Calculated properties

ordered PbSnAs0.5Sb1.5 (C2/m) / HSE12s / calculated band gap 0.00 eV
CoFe5 (Amm2), with the lattice vectors of CoNi5 / HSE03 / calculated band gap 0.00 eV
KAgC2N2 (R-3m), uniaxially strained by -1% along [1-100] / AM05 / calculated band gap 3.53 eV
MgAlBr6 (Fm-3m) / DFT-LDA / calculated band gap 0.00 eV
Y4RuNi3 (I4/mmm), I4/mmm ordered phase, 50% dissimilar pairs / r2SCAN meta-GGA / calculated band gap 0.00 eV
Ti2Sb2TeSe (Imm2), at 1.5 GPa / HSE06 hybrid DFT / calculated band gap 0.00 eV
AuCo2Sn2 (Pmma), with the lattice vectors of CuCo2Sn2 / r2SCAN meta-GGA / calculated band gap 0.00 eV
chalcopyrite copper gallium telluride, +3% [100] uniaxial strain, lateral dimensions fixed / PBE0 / calculated band gap 1.76 eV [experiment: unstrained CuGaTe2 (chalcopyrite, I-42d): band gap 1.24 eV]
ZrS (zirconium monosulfide) (P4/nmm), ε_biax = +3% in the (110) plane / LAK / calculated band gap 0.00 eV [experiment: unstrained ZrS (NaCl type, Fm-3m): band gap 0 eV (a metal, no gap)]
Pu4BiAs3 (Pm-3m) / HSE06 hybrid DFT / calculated band gap 0.00 eV
Ti3Au2In (P4/mmm), under an applied pressure of 4 GPa / GGA-PBEsol / calculated band gap 0.00 eV
Ba2AgAuIn (Imm2), uniaxially strained by -1.2% along [010] / vdW-DF2 (remark: doubtful: it relaxed to a cell whose proportions differ from the given one's by over 8%) / calculated band gap 0.00 eV
Ti2Cr6C4AsP3 (Cm), on the lattice of Ti2V6C4AsP3 / HSE12s / calculated band gap 0.00 eV
UO2Cl2 (uranyl chloride) (R-3m) / HSE06+D3(BJ) / calculated band gap 3.98 eV
Nb2Ti3V4 (P-3m1), ε_biax = +2% in the (0001) plane / MS-B86bl / calculated band gap 0.00 eV
Co2FeAl4 (I4mm) / r²SCAN+SOC / calculated band gap 0.00 eV